Simulation summary

Compound; Symmetry; Case; Functional; Volume per atom [Å^3/atom]
Lu₂Ge₂O₅; #164; P = 4 GPa; SevenNet-l3i5 (machine-learned potential); 13.6